{"formula": "acid hydrolysis of the Ga–O bond in the Ga2O3 cluster model Ga(OH)2(H2O)-OGa(OH)2(H2O) by aqueous H3O⁺", "case": "3 additional explicit water molecules, 1 M etchant, hydrolysis", "xc": "PBE0-D3(BJ)/SMD//B3LYP-D4", "remark": "this method missed its lab check; the metal has fewer neighbors than in many solids, so may react far more easily than its film; the metal may hold too few waters; ωB97M-V's barriers on metals are below measured ones; forms with a further bridge, which can be much lower, were left out", "maximum Gibbs energy rise from the reactants or any minimum to a later transition state at 25 °C [kJ/mol]": 29.9, "common logarithm of the transition-state theory (TST) rate per bond per second in 1 molar etchant at 25 °C": 7.6}